{"compound": "Rb₂LiVCl₆", "space_group": "C2/m", "method": "r2SCAN+U", "effective mass of holes at 12° to the a-axis [m_0]": 7.0, "mh* along b [m_0]": 8.4, "hole eff. mass (12° from ab-plane normal) [m_0]": 15}
{"compound": "ordered Cs₀.₅Rb₀.₅Br", "space_group": "P4/mmm", "method": "r2SCAN+rVV10", "effective mass of holes in the a–b plane [m_0]": 2.0, "effective mass of holes in the c direction [m_0]": 3.0}
{"compound": "ZrSiTe₄", "space_group": "Cmc2₁", "method": "r2SCAN+rVV10", "effective mass of holes in the c direction [m_0]": 0.42, "mh* along b [m_0]": 0.62, "a-axis hole mass mh,a [m_0]": 0.88}
{"compound": "low-temperature GeS₂", "space_group": "Fdd2", "method": "r2SCAN+rVV10", "a-axis hole mass mh,a [m_0]": 6.6, "effective mass of holes in the c direction [m_0]": 7.5, "mh* along b [m_0]": 10}
{"compound": "CoAs₂", "space_group": "P2₁/c", "method": "r2SCAN", "hole eff. mass (9° from ab-plane normal) [m_0]": 0.36, "mh* along b [m_0]": 0.61, "effective mass of holes at 9° to the a-axis [m_0]": 1.0}
{"compound": "GeTaF₇", "space_group": "P2₁/m", "method": "r2SCAN+rVV10", "mh* along b [m_0]": 5.2, "effective mass of holes in a direction inclined at 2° to [101] [m_0]": 5.4, "effective mass of holes in a direction inclined at 18° to [101̄] [m_0]": 8.5}
{"compound": "Na₂LiCrCl₆", "space_group": "R3", "method": "r2SCAN+U", "effective mass of holes in the a–b plane [m_0]": 6.3, "effective mass of holes in the c direction [m_0]": 7.1}
{"compound": "Tl2NpGeS4", "space_group": "P2/m", "method": "r2SCAN+rVV10", "effective mass of holes in a direction inclined at 17° to [101] [m_0]": 0.36, "mh* along b [m_0]": 0.45, "effective mass of holes in a direction inclined at 11° to [101̄] [m_0]": 1.3}